Relaxed structures from a DFT study of these cases:
- bis(ethylbenzene)molybdenum adsorbed on α-cristobalite SiO2(101) with 4.9 single silanols per nm²
- the reaction O-H* + Mo(PhEt)2 → O-Mo(PhEt)(PhEt·H)* (Mo(PhEt)2 = bis(ethylbenzene)molybdenum) on α-cristobalite SiO2(101) with 4.9 single silanols per nm²
- the reaction Mo(PhEt)2 → Mo(PhEt)* + PhEt (Mo(PhEt)2 = bis(ethylbenzene)molybdenum) on α-cristobalite SiO2(101) with 4.9 single silanols per nm²

They can include metastable forms and reference structures, such as a clean host or a free molecule. Learned potentials proposed many of the starting structures, and made any amorphous part.

A slab (H16O64Si32), relaxed in r2SCAN+rVV10 with the first 40 atoms held:
112
Lattice="12.8567 0 0 -2.0524 12.6918 0 0 0 30" pbc="T T F"
H 7.08 2.814 6
H 3.353 5.987 6
H -0.375 9.16 6
H 8.755 12.333 6
H 1.73 0.184 6.474
H 10.859 3.357 6.474
H 7.132 6.53 6.474
H 3.405 9.703 6.474
O 5.86 1.102 7.332
O 2.133 4.275 7.332
O 11.262 7.448 7.332
O 7.535 10.621 7.332
Si 6.589 2.542 7.355
Si 2.862 5.715 7.355
Si -0.866 8.888 7.355
Si 8.264 12.061 7.355
Si 2.254 0.294 7.843
O 9.266 0.518 7.774
Si 11.383 3.467 7.843
O 5.539 3.691 7.774
Si 7.656 6.64 7.843
O 1.812 6.864 7.774
Si 3.929 9.813 7.843
O 10.942 10.037 7.774
O 0 2.816 7.898
O 9.129 5.989 7.898
O 5.402 9.162 7.898
O 1.675 12.335 7.898
Si 5.232 0.017 8.345
O 2.383 1.84 8.29
Si 1.505 3.19 8.345
O 11.512 5.013 8.29
Si 10.634 6.363 8.345
O 7.785 8.186 8.29
Si 6.907 9.536 8.345
O 4.058 11.358 8.29
O 7.806 2.577 8.414
O 4.078 5.75 8.414
O 0.351 8.923 8.414
O 9.48 12.096 8.414
Si 10.775 11.238 8.849
Si 9.107 1.719 8.852
O 10.408 2.676 8.863
Si 5.379 4.893 8.855
O 6.68 5.849 8.863
Si 1.65 8.067 8.855
O 2.953 9.02 8.865
O -0.773 12.187 8.866
O 5.256 0.626 9.84
O 1.535 3.829 9.824
O 10.661 7.007 9.823
O 6.927 10.182 9.821
O 8.929 1.142 10.348
O 10.533 10.663 10.338
O 5.194 4.329 10.359
O 1.454 7.513 10.362
O 0.107 2.138 11.233
O 9.198 5.342 11.229
O 5.475 8.517 11.232
Si 4.613 0.4 11.3
Si 0.87 3.566 11.265
Si 9.989 6.755 11.262
Si 6.259 9.936 11.263
O 1.735 11.695 11.302
O 3.61 1.627 11.617
O -0.162 4.762 11.601
O 8.973 7.959 11.603
O 5.243 11.139 11.608
Si 9.408 1.361 11.881
Si 5.669 4.542 11.896
Si 1.923 7.695 11.902
Si 11.043 10.844 11.861
O -0.347 10.191 12.013
O 10.881 0.75 12.129
O 7.14 3.932 12.144
O 3.404 7.103 12.129
O 9.526 2.93 12.245
O 5.781 6.108 12.277
O 2.014 9.251 12.341
O -1.662 12.403 12.259
O 5.769 0.406 12.426
Si 12.433 1.102 12.371
O 2.028 3.596 12.395
Si 8.69 4.302 12.372
O 11.152 6.761 12.388
Si 4.948 7.486 12.374
O 7.425 9.948 12.383
Si 1.165 10.625 12.371
Si -0.392 5.887 12.744
O 8.354 0.593 12.827
Si 3.359 2.75 12.757
O 4.617 3.761 12.845
O 0.884 6.878 12.838
Si 8.735 9.079 12.75
O 10.013 10.069 12.84
Si 5.058 12.252 12.781
O -0.188 1.787 13.832
O 8.926 4.987 13.832
O 5.146 8.192 13.831
O 1.294 11.357 13.822
H 0.719 1.745 14.167
O 3.01 2.034 14.178
H 9.83 4.936 14.171
O -0.748 5.168 14.162
H 6.047 8.187 14.181
O 8.379 8.36 14.167
H 4.878 10.575 14.24
O 4.899 11.538 14.222
H -0.372 4.297 14.325
H 8.743 7.483 14.329
H 3.461 1.206 14.375
H 1.371 10.804 14.602

A slab (C8H26MoO64Si32), relaxed in r2SCAN+rVV10 with the first 40 atoms held:
131
Lattice="12.8567 0 0 -2.0524 12.6918 0 0 0 30" pbc="T T F"
H 7.08 2.814 6
H 3.353 5.987 6
H -0.375 9.16 6
H 8.755 12.333 6
H 1.73 0.184 6.474
H 10.859 3.357 6.474
H 7.132 6.53 6.474
H 3.405 9.703 6.474
O 5.86 1.102 7.332
O 2.133 4.275 7.332
O 11.262 7.448 7.332
O 7.535 10.621 7.332
Si 6.589 2.542 7.355
Si 2.862 5.715 7.355
Si -0.866 8.888 7.355
Si 8.264 12.061 7.355
Si 2.254 0.294 7.843
O 9.266 0.518 7.774
Si 11.383 3.467 7.843
O 5.539 3.691 7.774
Si 7.656 6.64 7.843
O 1.812 6.864 7.774
Si 3.929 9.813 7.843
O 10.942 10.037 7.774
O 0 2.816 7.898
O 9.129 5.989 7.898
O 5.402 9.162 7.898
O 1.675 12.335 7.898
Si 5.232 0.017 8.345
O 2.383 1.84 8.29
Si 1.505 3.19 8.345
O 11.512 5.013 8.29
Si 10.634 6.363 8.345
O 7.785 8.186 8.29
Si 6.907 9.536 8.345
O 4.058 11.358 8.29
O 7.806 2.577 8.414
O 4.078 5.75 8.414
O 0.351 8.923 8.414
O 9.48 12.096 8.414
Si 9.107 1.72 8.854
O 10.409 2.676 8.865
Si 5.373 4.893 8.851
O 6.681 5.842 8.866
Si 1.652 8.067 8.853
O 2.953 9.023 8.863
Si 10.775 11.238 8.851
O -0.774 12.188 8.865
O 5.262 0.62 9.843
O 1.533 3.839 9.82
O 10.663 6.981 9.835
O 6.949 10.182 9.816
O 5.133 4.331 10.345
O 10.536 10.667 10.342
O 8.933 1.162 10.363
O 1.473 7.513 10.36
O 0.149 2.123 11.228
O 5.49 8.505 11.213
Si 6.263 9.934 11.249
Si 4.597 0.377 11.29
Si 0.888 3.566 11.269
O 9.215 5.314 11.256
Si 10.016 6.724 11.288
O 1.702 11.684 11.268
O 3.612 1.614 11.614
O -0.157 4.741 11.629
O 8.995 7.931 11.623
O 5.248 11.145 11.558
Si 9.426 1.337 11.894
Si 5.654 4.516 11.866
Si 1.941 7.701 11.899
Si 11.043 10.833 11.869
O 7.121 3.868 12.008
O -0.351 10.172 12.023
O 10.911 0.764 12.124
O 3.424 7.112 12.135
O 9.472 2.889 12.349
O 5.792 6.079 12.264
O 2.034 9.261 12.331
O -1.649 12.39 12.276
O 5.736 0.346 12.442
Si 12.466 1.101 12.37
O 2.056 3.6 12.386
Si 8.641 4.276 12.36
O 11.176 6.727 12.412
Si 4.976 7.47 12.355
O 7.421 9.929 12.379
Si 1.163 10.619 12.361
O 8.397 0.473 12.815
Si 3.368 2.734 12.758
Si -0.354 5.871 12.782
O 0.901 6.894 12.827
Si 8.735 9.064 12.752
O 10.004 10.065 12.842
Si 5.008 12.175 12.808
O 4.636 3.734 12.852
O -0.167 1.8 13.827
O 8.775 5.031 13.795
O 5.216 8.185 13.81
O 1.294 11.371 13.803
H 4.926 10.191 14.081
O 4.767 11.155 14.092
H 0.741 1.793 14.164
O 3.009 2.006 14.171
O -0.553 5.181 14.23
H 6.121 8.134 14.154
O 8.372 8.345 14.169
H 3.391 1.134 14.324
H -0.448 4.227 14.296
H 8.76 7.476 14.328
H 9.083 4.503 14.541
H 1.501 10.835 14.572
H 10.308 2.863 14.93
H 10.934 0.394 15.147
Mo 7.993 0.112 15.173
H 8.023 10.783 15.718
C 10.061 0.283 15.78
C 9.951 2.818 15.967
H 9.141 3.552 16.093
C 7.516 11.665 16.094
C 9.388 1.455 16.252
H 11.48 4.19 16.701
H 11.925 2.477 16.781
C 11.103 3.185 16.904
C 6.331 11.537 16.888
C 8.176 1.302 16.991
H 5.899 10.555 17.049
C 7.676 0.002 17.327
H 7.618 2.185 17.284
H 10.78 3.14 17.945
H 4.69 12.595 17.867

A slab (C8H26MoO64Si32), relaxed in r2SCAN+rVV10 with the first 40 atoms held:
131
Lattice="12.8567 0 0 -2.0524 12.6918 0 0 0 30" pbc="T T F"
H 7.08 2.814 6
H 3.353 5.987 6
H -0.375 9.16 6
H 8.755 12.333 6
H 1.73 0.184 6.474
H 10.859 3.357 6.474
H 7.132 6.53 6.474
H 3.405 9.703 6.474
O 5.86 1.102 7.332
O 2.133 4.275 7.332
O 11.262 7.448 7.332
O 7.535 10.621 7.332
Si 6.589 2.542 7.355
Si 2.862 5.715 7.355
Si -0.866 8.888 7.355
Si 8.264 12.061 7.355
Si 2.254 0.294 7.843
O 9.266 0.518 7.774
Si 11.383 3.467 7.843
O 5.539 3.691 7.774
Si 7.656 6.64 7.843
O 1.812 6.864 7.774
Si 3.929 9.813 7.843
O 10.942 10.037 7.774
O 0 2.816 7.898
O 9.129 5.989 7.898
O 5.402 9.162 7.898
O 1.675 12.335 7.898
Si 5.232 0.017 8.345
O 2.383 1.84 8.29
Si 1.505 3.19 8.345
O 11.512 5.013 8.29
Si 10.634 6.363 8.345
O 7.785 8.186 8.29
Si 6.907 9.536 8.345
O 4.058 11.358 8.29
O 7.806 2.577 8.414
O 4.078 5.75 8.414
O 0.351 8.923 8.414
O 9.48 12.096 8.414
Si 5.374 4.892 8.85
Si 1.65 8.063 8.85
Si 9.108 1.722 8.853
O 10.41 2.674 8.865
O 6.679 5.844 8.864
O 2.951 9.023 8.864
Si 10.778 11.237 8.854
O -0.773 12.189 8.865
O 5.233 0.639 9.836
O 1.533 3.839 9.82
O 10.686 7.008 9.82
O 6.93 10.17 9.829
O 5.155 4.305 10.338
O 1.46 7.469 10.336
O 8.933 1.174 10.37
O 10.566 10.674 10.353
O 0.17 2.124 11.244
O 9.219 5.358 11.215
Si 4.586 0.404 11.292
Si 0.899 3.571 11.275
Si 10.039 6.755 11.272
O 5.515 8.483 11.261
Si 6.297 9.894 11.282
O 1.753 11.682 11.311
O -0.152 4.739 11.637
O 9.027 7.969 11.601
O 5.262 11.1 11.622
O 3.599 1.616 11.668
Si 9.472 1.409 11.882
Si 5.697 4.5 11.85
Si 1.961 7.659 11.864
Si 11.071 10.843 11.882
O 7.167 3.853 11.994
O 10.928 0.772 12.102
O 3.437 7.042 12.067
O -0.322 10.18 12.06
O 5.835 6.06 12.234
O 2.075 9.228 12.241
O 9.554 2.963 12.283
Si 8.676 4.321 12.332
O -1.63 12.398 12.292
O 5.789 0.397 12.384
Si 12.48 1.107 12.387
O 2.073 3.613 12.383
O 11.197 6.742 12.394
Si 4.973 7.42 12.371
O 7.46 9.934 12.399
Si 1.21 10.581 12.365
Si 5.077 12.273 12.698
O 8.425 0.568 12.826
Si 3.386 2.772 12.791
O 4.686 3.729 12.849
Si -0.342 5.877 12.784
O 0.919 6.893 12.822
Si 8.777 9.063 12.769
O 10.036 10.078 12.858
O 8.831 5.132 13.732
O -0.187 1.804 13.844
O 1.433 11.252 13.835
O 5.108 8.06 13.853
H 0.702 1.792 14.223
O 3.028 2.136 14.239
O -0.526 5.211 14.241
H 5.995 8.168 14.215
O 8.446 8.319 14.171
O 5.076 11.73 14.249
H -0.563 4.252 14.307
H 8.769 7.414 14.27
H 8.849 4.639 14.561
H 1.019 10.828 14.59
H 4.298 11.306 14.624
H 3.737 1.794 14.794
H 10.072 3.164 15.118
Mo 8.377 0.703 15.18
H 7.513 3.517 15.185
H 5.424 2.559 15.564
C 9.425 2.559 15.748
C 8.011 2.754 15.781
H 11.057 1.272 16.365
C 9.997 1.474 16.461
C 7.169 1.875 16.535
C 5.682 2.088 16.523
H 5.175 1.113 16.566
C 9.167 0.61 17.233
C 7.766 0.827 17.294
H 4.109 3.135 17.616
H 5.68 3.948 17.634
C 5.188 2.974 17.668
H 7.548 12.443 17.731
H 7.135 0.131 17.837
H 5.42 2.519 18.632

A slab (H16O64Si32), relaxed in r2SCAN+rVV10 with the first 40 atoms held:
112
Lattice="12.8567 0 0 -2.0524 12.6918 0 0 0 30" pbc="T T F"
H 7.08 2.814 6
H 3.353 5.987 6
H -0.375 9.16 6
H 8.755 12.333 6
H 1.73 0.184 6.474
H 10.859 3.357 6.474
H 7.132 6.53 6.474
H 3.405 9.703 6.474
O 5.86 1.102 7.332
O 2.133 4.275 7.332
O 11.262 7.448 7.332
O 7.535 10.621 7.332
Si 6.589 2.542 7.355
Si 2.862 5.715 7.355
Si -0.866 8.888 7.355
Si 8.264 12.061 7.355
Si 2.254 0.294 7.843
O 9.266 0.518 7.774
Si 11.383 3.467 7.843
O 5.539 3.691 7.774
Si 7.656 6.64 7.843
O 1.812 6.864 7.774
Si 3.929 9.813 7.843
O 10.942 10.037 7.774
O 0 2.816 7.898
O 9.129 5.989 7.898
O 5.402 9.162 7.898
O 1.675 12.335 7.898
Si 5.232 0.017 8.345
O 2.383 1.84 8.29
Si 1.505 3.19 8.345
O 11.512 5.013 8.29
Si 10.634 6.363 8.345
O 7.785 8.186 8.29
Si 6.907 9.536 8.345
O 4.058 11.358 8.29
O 7.806 2.577 8.414
O 4.078 5.75 8.414
O 0.351 8.923 8.414
O 9.48 12.096 8.414
Si 10.775 11.237 8.849
Si 9.108 1.72 8.853
O 10.408 2.676 8.863
Si 5.378 4.893 8.855
O 6.68 5.847 8.863
Si 1.649 8.066 8.855
O 2.953 9.02 8.865
O -0.774 12.187 8.866
O 5.256 0.622 9.842
O 1.533 3.829 9.825
O 10.669 7.009 9.82
O 6.926 10.179 9.822
O 10.528 10.661 10.337
O 8.932 1.155 10.355
O 5.19 4.331 10.359
O 1.45 7.51 10.361
O 0.12 2.126 11.236
O 9.207 5.332 11.208
O 5.466 8.518 11.232
Si 4.615 0.396 11.303
Si 0.873 3.56 11.267
Si 9.991 6.748 11.253
Si 6.259 9.932 11.266
O 1.739 11.69 11.309
O 3.614 1.623 11.622
O -0.166 4.749 11.607
O 8.967 7.947 11.588
O 5.25 11.141 11.613
Si 9.409 1.369 11.889
Si 5.668 4.544 11.894
Si 1.917 7.691 11.902
Si 11.034 10.833 11.862
O -0.354 10.182 12.011
O 10.882 0.759 12.135
O 7.142 3.937 12.134
O 3.397 7.098 12.127
O 9.526 2.936 12.267
O 5.777 6.11 12.278
O 2.007 9.246 12.34
O -1.673 12.389 12.27
O 5.771 0.399 12.43
Si 12.436 1.097 12.376
O 2.033 3.597 12.393
Si 8.69 4.311 12.364
O 11.148 6.754 12.384
Si 4.94 7.487 12.373
O 7.424 9.931 12.387
Si 1.157 10.62 12.371
Si -0.397 5.88 12.745
Si 8.733 9.057 12.747
O 8.354 0.6 12.831
Si 3.363 2.749 12.758
O 4.622 3.758 12.847
O 0.878 6.871 12.836
O 10.009 10.049 12.839
Si 5.064 12.252 12.786
O -0.178 1.784 13.835
O 8.916 5.029 13.813
O 5.13 8.192 13.831
O 1.278 11.357 13.821
H 0.732 1.752 14.163
O 3.009 2.038 14.18
H 9.816 4.973 14.165
O -0.755 5.166 14.165
H 6.03 8.194 14.184
O 8.392 8.314 14.154
H 4.826 10.585 14.249
O 4.929 11.543 14.231
H -0.389 4.29 14.327
H 8.686 7.401 14.254
H 3.472 1.219 14.388
H 1.16 10.824 14.609

A slab (C8H26MoO64Si32), relaxed in r2SCAN+rVV10 with the first 40 atoms held:
131
Lattice="12.8567 0 0 -2.0524 12.6918 0 0 0 30" pbc="T T F"
H 7.08 2.814 6
H 3.353 5.987 6
H -0.375 9.16 6
H 8.755 12.333 6
H 1.73 0.184 6.474
H 10.859 3.357 6.474
H 7.132 6.53 6.474
H 3.405 9.703 6.474
O 5.86 1.102 7.332
O 2.133 4.275 7.332
O 11.262 7.448 7.332
O 7.535 10.621 7.332
Si 6.589 2.542 7.355
Si 2.862 5.715 7.355
Si -0.866 8.888 7.355
Si 8.264 12.061 7.355
Si 2.254 0.294 7.843
O 9.266 0.518 7.774
Si 11.383 3.467 7.843
O 5.539 3.691 7.774
Si 7.656 6.64 7.843
O 1.812 6.864 7.774
Si 3.929 9.813 7.843
O 10.942 10.037 7.774
O 0 2.816 7.898
O 9.129 5.989 7.898
O 5.402 9.162 7.898
O 1.675 12.335 7.898
Si 5.232 0.017 8.345
O 2.383 1.84 8.29
Si 1.505 3.19 8.345
O 11.512 5.013 8.29
Si 10.634 6.363 8.345
O 7.785 8.186 8.29
Si 6.907 9.536 8.345
O 4.058 11.358 8.29
O 7.806 2.577 8.414
O 4.078 5.75 8.414
O 0.351 8.923 8.414
O 9.48 12.096 8.414
Si 10.776 11.243 8.843
Si 9.109 1.72 8.855
O 10.409 2.677 8.863
Si 5.375 4.889 8.867
O 6.68 5.845 8.863
Si 1.65 8.065 8.852
O 2.952 9.021 8.868
O -0.769 12.184 8.87
O 5.199 0.612 9.836
O 1.543 3.887 9.789
O 10.687 7.007 9.821
O 6.947 10.167 9.829
O 10.52 10.692 10.34
O 8.957 1.16 10.364
O 5.192 4.338 10.381
O 1.448 7.508 10.359
O 0.295 2.112 11.229
O 9.243 5.316 11.208
Si 0.952 3.594 11.25
Si 10.027 6.729 11.259
O 5.524 8.496 11.26
Si 6.312 9.914 11.286
Si 4.698 0.475 11.367
O 1.886 11.727 11.531
O 3.673 1.686 11.645
O -0.16 4.717 11.604
O 9.009 7.93 11.608
O 5.307 11.116 11.651
Si 11.077 10.85 11.842
Si 9.505 1.366 11.878
Si 5.685 4.521 11.921
Si 1.942 7.655 11.892
O -0.301 10.191 11.913
O 11.006 0.805 12.056
O 7.172 3.921 12.117
O 3.428 7.073 12.085
O 6.031 0.573 12.266
O 9.566 2.929 12.285
O 2.142 3.733 12.316
O 5.809 6.09 12.308
O -1.59 12.386 12.312
Si 12.55 1.124 12.368
Si 8.714 4.296 12.36
O 11.185 6.734 12.391
Si 4.964 7.46 12.378
O 2.034 9.211 12.353
O 7.49 9.916 12.397
Si 1.19 10.576 12.386
Si -0.366 5.845 12.746
Si 3.37 2.782 12.817
O 0.91 6.84 12.836
Si 8.803 9.049 12.758
O 10.083 10.046 12.836
Si 5.171 12.297 12.762
O 8.552 0.521 12.863
O 4.678 3.747 12.923
H 4.243 0.355 13.746
O -0.101 1.834 13.82
O 8.929 5.024 13.81
O 5.089 8.163 13.846
O 1.063 11.06 13.986
H 0.832 1.892 14.111
O 2.808 2.102 14.157
H 9.827 4.963 14.165
O -0.706 5.124 14.168
H 8.719 7.378 14.232
H 5.975 8.202 14.225
O 8.524 8.322 14.188
H 4.697 10.696 14.228
O 4.902 11.636 14.216
H -0.401 4.214 14.27
H 0.525 10.451 14.512
H -1.184 9.9 14.931
Mo 3.146 0.323 15.046
C -1.402 9.881 16.004
H 10.608 11.856 16.036
H 10.495 9.37 16.083
H -0.661 9.262 16.514
C -1.499 11.284 16.591
C -0.227 12.091 16.613
C 1.721 0.844 16.721
H 0.741 1.303 16.723
H 1.164 10.445 16.714
C 4.179 1.038 16.792
H 5.07 1.648 16.804
C 1.058 11.521 16.831
H 3.222 11.83 16.755
C 2.245 12.289 16.751
C 2.882 1.605 16.943
H 2.795 2.686 16.902
H 10.982 11.208 17.619

A slab (C8H26MoO64Si32), relaxed in r2SCAN+rVV10 with the first 40 atoms held:
131
Lattice="12.8567 0 0 -2.0524 12.6918 0 0 0 30" pbc="T T F"
H 7.08 2.814 6
H 3.353 5.987 6
H -0.375 9.16 6
H 8.755 12.333 6
H 1.73 0.184 6.474
H 10.859 3.357 6.474
H 7.132 6.53 6.474
H 3.405 9.703 6.474
O 5.86 1.102 7.332
O 2.133 4.275 7.332
O 11.262 7.448 7.332
O 7.535 10.621 7.332
Si 6.589 2.542 7.355
Si 2.862 5.715 7.355
Si -0.866 8.888 7.355
Si 8.264 12.061 7.355
Si 2.254 0.295 7.843
O 9.267 0.518 7.774
Si 11.383 3.467 7.843
O 5.539 3.691 7.774
Si 7.656 6.64 7.843
O 1.812 6.864 7.774
Si 3.929 9.813 7.843
O 10.941 10.037 7.774
O 0 2.816 7.898
O 9.129 5.989 7.898
O 5.402 9.162 7.898
O 1.675 12.335 7.898
Si 5.232 0.017 8.345
O 2.383 1.84 8.29
Si 1.505 3.19 8.345
O 11.512 5.013 8.29
Si 10.634 6.363 8.345
O 7.785 8.186 8.29
Si 6.907 9.536 8.345
O 4.058 11.358 8.29
O 7.806 2.577 8.414
O 4.078 5.75 8.414
O 0.351 8.923 8.414
O 9.481 12.096 8.414
Si 9.106 1.718 8.852
O 10.407 2.675 8.864
Si 5.378 4.891 8.857
O 6.68 5.847 8.865
Si 1.649 8.073 8.857
O 2.961 9.014 8.863
Si 10.777 11.236 8.85
O -0.775 12.19 8.865
O 5.27 0.643 9.827
O 1.525 3.815 9.833
O 10.651 6.997 9.826
O 6.941 10.177 9.821
O 8.921 1.137 10.35
O 10.552 10.645 10.335
O 5.186 4.329 10.362
O 1.431 7.586 10.385
O 9.215 5.302 11.233
O 5.537 8.456 11.213
O 1.769 11.626 11.204
Si 4.593 0.358 11.26
O 0.089 2.13 11.253
Si 0.873 3.548 11.283
Si 9.984 6.728 11.266
Si 6.283 9.898 11.26
O 3.569 1.56 11.588
O -0.137 4.76 11.631
O 8.954 7.92 11.615
O 5.224 11.073 11.586
Si 9.405 1.327 11.884
Si 5.653 4.492 11.907
Si 1.915 7.737 11.924
Si 11.068 10.819 11.859
O -0.312 10.187 12.019
O 10.876 0.716 12.125
O 7.137 3.911 12.137
O 3.396 7.113 12.066
O -1.659 12.381 12.25
O 9.504 2.887 12.283
O 5.739 6.055 12.33
Si 4.941 7.448 12.333
O 5.76 0.373 12.385
Si 12.428 1.074 12.379
O 2.039 3.55 12.404
Si 8.687 4.275 12.38
O 11.149 6.749 12.387
O 2.064 9.278 12.441
O 7.44 9.938 12.383
Si 1.189 10.663 12.387
Si 5.037 12.211 12.716
O 8.351 0.521 12.818
Si 3.349 2.664 12.757
O 4.62 3.666 12.837
Si -0.385 5.899 12.757
O 0.881 6.902 12.839
Si 8.746 9.057 12.755
O 10.037 10.029 12.825
O 8.911 4.968 13.837
O 5.076 8.197 13.788
O 1.322 11.488 13.768
O -0.211 1.728 13.852
O 4.83 11.367 14.104
H 3.259 0.949 14.179
H 0.687 1.679 14.205
O 3.034 1.892 14.152
H 9.811 4.917 14.189
O -0.757 5.214 14.185
H 5.94 8.219 14.221
O 8.376 8.359 14.176
H 3.164 5.945 14.413
H 8.756 7.495 14.366
H -0.252 4.448 14.473
H 1.85 11.015 14.521
Mo 3.521 9.52 14.997
H 4.774 11.81 14.958
H 2.314 4.649 15.261
C 2.835 5.601 15.396
H 1.019 6.747 15.46
H 0.673 9.036 15.804
H 3.723 5.389 15.995
C 1.925 6.629 16.058
C 1.692 9.152 16.167
C 2.518 7.996 16.278
C 2.171 10.458 16.494
H 1.499 11.312 16.483
H 4.546 7.345 16.684
C 3.864 8.19 16.693
C 3.534 10.618 16.879
H 1.596 6.236 17.03
C 4.388 9.482 16.993
H 3.92 11.614 17.094
H 5.427 9.601 17.281

A slab (C16H36MoO64Si32), relaxed in r2SCAN+rVV10 with the first 40 atoms held:
149
Lattice="12.8567 0 0 -2.0524 12.6918 0 0 0 30" pbc="T T F"
H 7.08 2.814 6
H 3.353 5.987 6
H -0.375 9.16 6
H 8.755 12.333 6
H 1.73 0.184 6.474
H 10.859 3.357 6.474
H 7.132 6.53 6.474
H 3.405 9.703 6.474
O 5.86 1.102 7.332
O 2.133 4.275 7.332
O 11.262 7.448 7.332
O 7.535 10.621 7.332
Si 6.589 2.542 7.355
Si 2.862 5.715 7.355
Si -0.866 8.888 7.355
Si 8.264 12.061 7.355
Si 2.254 0.294 7.843
O 9.266 0.518 7.774
Si 11.383 3.467 7.843
O 5.539 3.691 7.774
Si 7.656 6.64 7.843
O 1.812 6.864 7.774
Si 3.929 9.813 7.843
O 10.942 10.037 7.774
O 0 2.816 7.898
O 9.129 5.989 7.898
O 5.402 9.162 7.898
O 1.675 12.335 7.898
Si 5.232 0.017 8.345
O 2.383 1.84 8.29
Si 1.505 3.19 8.345
O 11.512 5.013 8.29
Si 10.634 6.363 8.345
O 7.785 8.186 8.29
Si 6.907 9.536 8.345
O 4.058 11.358 8.29
O 7.806 2.577 8.414
O 4.078 5.75 8.414
O 0.351 8.923 8.414
O 9.48 12.096 8.414
Si 9.108 1.72 8.847
Si 10.773 11.238 8.85
O 10.408 2.677 8.864
Si 5.38 4.895 8.854
O 6.681 5.849 8.863
Si 1.65 8.066 8.858
O 2.953 9.021 8.864
O -0.774 12.186 8.866
O 5.247 0.619 9.846
O 1.529 3.809 9.835
O 10.66 7.006 9.822
O 6.945 10.18 9.82
O 8.925 1.139 10.341
O 10.505 10.674 10.338
O 5.204 4.339 10.363
O 1.465 7.506 10.363
O 0.109 2.1 11.245
O 9.226 5.312 11.221
O 5.503 8.478 11.202
Si 4.597 0.37 11.302
Si 0.874 3.53 11.28
Si 10.002 6.734 11.264
Si 6.277 9.9 11.252
O 1.725 11.666 11.293
O -0.155 4.723 11.631
O 8.971 7.923 11.618
O 5.24 11.091 11.592
O 3.605 1.593 11.655
Si 9.417 1.342 11.869
Si 5.688 4.538 11.897
Si 1.932 7.69 11.907
Si 11.039 10.816 11.857
O -0.355 10.154 11.952
O 10.88 0.706 12.107
O 7.159 3.923 12.14
O 3.419 7.104 12.13
O 9.539 2.903 12.256
O 5.792 6.097 12.31
O 2.016 9.244 12.34
O -1.654 12.369 12.295
O 5.765 0.348 12.426
Si 12.427 1.065 12.379
O 2.03 3.536 12.411
Si 8.713 4.285 12.371
O 11.171 6.746 12.38
Si 4.964 7.481 12.37
O 7.429 9.924 12.385
Si 1.141 10.598 12.372
Si 5.07 12.22 12.736
O 8.351 0.567 12.8
Si 3.381 2.732 12.79
O 4.64 3.744 12.837
Si -0.378 5.871 12.756
O 0.905 6.85 12.832
Si 8.737 9.051 12.758
O 10.015 10.037 12.839
O -0.248 1.753 13.843
O 8.946 4.98 13.826
O 5.181 8.239 13.802
O 1.229 11.2 13.872
H 0.927 12.098 14.043
O 3.098 2.039 14.231
H 9.834 4.891 14.2
O -0.751 5.184 14.184
H 6.079 8.2 14.162
O 8.361 8.343 14.175
H 4.941 10.509 14.204
O 4.964 11.475 14.187
H 0.612 1.672 14.271
H -0.338 4.344 14.41
H 8.753 7.485 14.369
H 6.129 1.996 14.485
H 3.837 1.981 14.862
H 9.715 2.175 14.984
H 6.645 4.191 15.004
H 8.015 12.467 15.003
H 2.915 12.479 15.114
H 4.216 4.814 15.284
C 5.872 1.77 15.519
H 5.27 6.172 15.682
C 5.424 0.432 15.861
H 7.311 10.246 15.905
C 6.183 4.221 15.993
C 4.978 5.164 15.983
C 7.54 12.407 15.976
C 9.583 2.264 16.068
H 8.761 2.968 16.23
H 11.108 3.804 16.315
Mo 5.336 12.468 16.339
C 5.824 2.827 16.424
H 11.706 2.146 16.505
C 7.111 11.147 16.473
C 9.2 0.927 16.628
C 10.864 2.811 16.702
H 6.941 4.624 16.676
H 4.519 5.229 16.971
C 5.227 0.206 17.28
H 2.782 11.94 17.606
C 5.396 2.592 17.748
C 6.367 11.068 17.689
H 10.752 2.897 17.785
C 8.505 0.841 17.883
H 6.015 10.112 18.051
C 5.127 1.302 18.157
H 8.168 1.75 18.369
H 5.317 3.418 18.445
C 6.074 12.269 18.404
H 4.832 1.119 19.185
H 5.45 12.223 19.287
